Simulation summary

## SnSi<sub>7</sub> [P-4m2], (001) biaxial strain, ε = +2.4%
rSCAN results
strain energy: 12.11 meV per atom
⟨σ<sub>∥</sub>⟩ (tension positive): 3.653 GPa

## In<sub>2</sub>AlAsSb<sub>2</sub> [I-4m2], (001) biaxial strain, ε = +4.5%
DFT-PBEsol results
strain energy: 24.04 meV per atom
⟨σ<sub>∥</sub>⟩ (tension positive): 2.682 GPa

## ZrAuIn [F-43m], -2.25% (111) biaxial strain, out-of-plane dimension fixed
PET-OMat-S (machine-learned potential) results
strain energy: 18.50 meV per atom
⟨σ<sub>∥</sub>⟩ (tension positive): -6.140 GPa

## AgIn<sub>3</sub>Sb<sub>2</sub>Te<sub>2</sub> [P-4m2], (001) biaxial strain, ε = +2%
DFT-PBEsol results
strain energy: 3.796 meV per atom
⟨σ<sub>∥</sub>⟩ (tension positive): 0.871 GPa

## MgAg2SiSe4 [I-42m], +3% uniaxial strain along [001], other dimensions held
DFT-PBEsol results
strain energy: 4.689 meV per atom
uniaxial stress (+ tensile, − compressive): 2.007 GPa

## CdHgS<sub>2</sub> [I-42d], (100) biaxial strain, ε = +0.5%
Stillinger-Weber (force field) results
strain energy: 0.392 meV per atom
⟨σ<sub>∥</sub>⟩ (tension positive): 0.495 GPa

## C15 TiCo<sub>2</sub> [Fd-3m], (110) biaxial strain, ε = +2%
PET-MAD-S 1.6 (machine-learned potential) results
strain energy: 10.11 meV per atom
⟨σ<sub>∥</sub>⟩ (tension positive): 6.582 GPa

## MgCd<sub>2</sub>S<sub>3</sub> [Immm], +4.5% [010]/[001] shear strain
DFT (r2SCAN) results
strain energy: 5.163 meV per atom
stress in shear: 1.882 GPa

## RbK2LaBr6 [R3], +1% biaxial strain in the (0001) plane
DFT-PBEsol results
strain energy: 0.473 meV per atom
⟨σ<sub>∥</sub>⟩ (tension positive): 0.188 GPa

## ZrSn<sub>3</sub>S<sub>7</sub>Se [P3m1], +2.25% [11-20]/[1-100] shear strain
DFT (LDA) results
strain energy: 1.756 meV per atom
stress in shear: 1.150 GPa

## WC-type NbN, +1.2% [11-20]/[0001] shear strain
MACE-MPA-0 (machine-learned potential) results
strain energy: 0.692 meV per atom
stress in shear: 1.664 GPa

## Ba<sub>6</sub>SrCa<sub>2</sub>Zn<sub>3</sub> [Cmm2], (001) biaxial strain, ε = -1.5%
PET-MAD-S 1.6 (machine-learned potential) results
strain energy: 1.908 meV per atom
⟨σ<sub>∥</sub>⟩ (tension positive): -0.491 GPa

## kesterite Ag<sub>2</sub>ZnSnTe<sub>4</sub>, (001) biaxial strain, ε = +2.25%
DFT (r2SCAN) results
strain energy: 4.161 meV per atom
⟨σ<sub>∥</sub>⟩ (tension positive): 0.900 GPa

## Mg4SSe3 [Pm-3m], -0.5% uniaxial strain along [001]
DFT-PBEsol results
strain energy: 0.189 meV per atom
uniaxial stress (+ tensile, − compressive): -0.602 GPa

## Cd<sub>3</sub>HgTe<sub>4</sub> [R3m], +2.25% strain along the [1-100] axis, no transverse cell relaxation
Stillinger-Weber (force field) results
strain energy: 3.640 meV per atom
uniaxial stress (+ tensile, − compressive): 1.516 GPa

## cubic AlP, +1.5% [110]/[001] shear strain
GFN1-xTB (tight binding) results
strain energy: 0.724 meV per atom
stress in shear: 0.722 GPa

## CuPS<sub>3</sub> [P4<sub>2</sub>/mnm], +3.6% strain along the [001] axis, no transverse cell relaxation
DFT-PBEsol results
strain energy: 7.194 meV per atom
uniaxial stress (+ tensile, − compressive): 3.123 GPa

## thortveitite-type In<sub>2</sub>Si<sub>2</sub>O<sub>7</sub>, ε_[010] = -2.4%, uniaxial
DFT-PBEsol results
strain energy: 2.778 meV per atom
uniaxial stress (+ tensile, − compressive): -3.047 GPa

## SrCu<sub>2</sub>O<sub>2</sub> [I4<sub>1</sub>/amd], ε_[001] = +1%, uniaxial
optB86b-vdW results
strain energy: 0.615 meV per atom
uniaxial stress (+ tensile, − compressive): 1.366 GPa

## In<sub>2</sub>Al<sub>3</sub>P<sub>4</sub>Sb [R3m], (11-20) biaxial strain, ε = +1%
DFT (r2SCAN) results
strain energy: 2.275 meV per atom
⟨σ<sub>∥</sub>⟩ (tension positive): 1.479 GPa

## BaAg2Br8 [I422], -1% uniaxial strain along [110]
PET-MAD-S 1.6 (machine-learned potential) results
remark: doubtful: it relaxed to a cell whose proportions differ from the given one's by over 8%
strain energy: 0.222 meV per atom
uniaxial stress (+ tensile, − compressive): -0.210 GPa

## SrAlInSnO<sub>6</sub> [R3], (11-20) biaxial strain, ε = -2%
PET-OMat-S (machine-learned potential) results
strain energy: 7.312 meV per atom
⟨σ<sub>∥</sub>⟩ (tension positive): -4.009 GPa

## In<sub>3</sub>AlAs<sub>2</sub>Sb<sub>2</sub> [P3m1], ε_[0001] = +1%, uniaxial
DFT (r2SCAN) results
strain energy: 0.897 meV per atom
uniaxial stress (+ tensile, − compressive): 0.960 GPa

## BaZrAsPO<sub>8</sub> [Cm], (001) biaxial strain, ε = -2.4%
DFT-PBEsol results
strain energy: 6.431 meV per atom
⟨σ<sub>∥</sub>⟩ (tension positive): -2.830 GPa

## zinc blende CdSe [F-43m], (110) biaxial strain, ε = +1.2%
PET-OMAD-S (machine-learned potential) results
strain energy: 1.969 meV per atom
⟨σ<sub>∥</sub>⟩ (tension positive): 0.922 GPa

## In<sub>2</sub>GaAlAs<sub>3</sub>P [Cm], (001) biaxial strain, ε = -1%
DFT (r2SCAN) results
strain energy: 1.905 meV per atom
⟨σ<sub>∥</sub>⟩ (tension positive): -1.241 GPa

## SbNbO<sub>4</sub> [Cmc2<sub>1</sub>], (001) biaxial strain, ε = +1.6%
SG4 results
strain energy: 4.356 meV per atom
⟨σ<sub>∥</sub>⟩ (tension positive): 3.358 GPa

## CdMg<sub>3</sub>ZnS<sub>2</sub>Te<sub>3</sub> [Cm], -2.4% (001) biaxial strain, out-of-plane dimension fixed
DFT (r2SCAN) results
strain energy: 11.25 meV per atom
⟨σ<sub>∥</sub>⟩ (tension positive): -2.781 GPa

## Ca4SeTe3 [Cmmm], -1.5% uniaxial strain along [010]
SevenNet-l3i5 (machine-learned potential) results
strain energy: 1.564 meV per atom
uniaxial stress (+ tensile, − compressive): -1.103 GPa

## CaPdAl<sub>6</sub> [P4/mmm], (001) biaxial strain, ε = -2.4%
DFT-PBEsol results
remark: doubtful
strain energy: 6.715 meV per atom

## PbSn<sub>5</sub>Se<sub>6</sub> [C2/m], +1.2% [001]/[010] shear strain
DFT-PBEsol results
strain energy: 0.405 meV per atom
stress in shear: 0.406 GPa

## TiF [R-3m], (0001) biaxial strain, ε = +1%
rVV10 results
strain energy: 1.876 meV per atom
⟨σ<sub>∥</sub>⟩ (tension positive): 2.329 GPa